{"formula": "Rb2ZrSb2Te6", "sg": "C2/m, no. 12", "xc": "r2SCAN+rVV10", "B0 [GPa]": 26}